Calculated properties

At the r2SCAN+rVV10 level, Se4 Sn1 Te1 (C2/m, no. 12) (at 600 K) shows a wavenumber below which modes carry 50% of the heat in a polycrystal with 100 nm grains of 41 cm⁻¹ and a wavenumber below which modes carry 90% of the heat in a polycrystal with 100 nm grains of 115 cm⁻¹.

According to r2SCAN, Ca2CuO2Cl2 (calcium copper oxychloride) (I4/mmm, no. 139) (at 300 K) has a wavenumber below which modes carry 50% of the heat in a polycrystal with 100 nm grains of 93 cm⁻¹ and a wavenumber below which modes carry 90% of the heat in a polycrystal with 100 nm grains of 391 cm⁻¹.

According to r2SCAN, Mn1 S4 Zn3 (P3m1, no. 156) (at 600 K) has a wavenumber below which modes carry 50% of the heat in a polycrystal with 100 nm grains of 65 cm⁻¹ and a wavenumber below which modes carry 90% of the heat in a polycrystal with 100 nm grains of 132 cm⁻¹.

At the r2SCAN level, Ge3 Ni5 (C2/c, no. 15) (at 300 K) shows a wavenumber below which modes carry 50% of the heat in a polycrystal with 100 nm grains of 69 cm⁻¹ and a wavenumber below which modes carry 90% of the heat in a polycrystal with 100 nm grains of 202 cm⁻¹.

According to r2SCAN, Sr2Mg(BO3)2 (C2/m) (at 300 K) has a wavenumber below which modes carry 50% of the heat in a polycrystal with 100 nm grains of 88 cm⁻¹ and a wavenumber below which modes carry 90% of the heat in a polycrystal with 100 nm grains of 287 cm⁻¹.

At the r2SCAN level, O6 Si1 Te1 Zn1 (P-31c, no. 163) (at 300 K) shows a wavenumber below which modes carry 50% of the heat in a polycrystal with 100 nm grains of 99 cm⁻¹ and a wavenumber below which modes carry 90% of the heat in a polycrystal with 100 nm grains of 382 cm⁻¹.

According to r2SCAN+rVV10, ordered MgTe0.8S0.2 (P3m1, no. 156) (at 300 K) has a wavenumber below which modes carry 50% of the heat in a polycrystal with 100 nm grains of 53 cm⁻¹ and a wavenumber below which modes carry 90% of the heat in a polycrystal with 100 nm grains of 107 cm⁻¹.

According to r2SCAN, O2 Rb1 Tm1 (R-3m, no. 166) (at 300 K) has a wavenumber below which modes carry 50% of the heat in a polycrystal with 100 nm grains of 95 cm⁻¹ and a wavenumber below which modes carry 90% of the heat in a polycrystal with 100 nm grains of 172 cm⁻¹.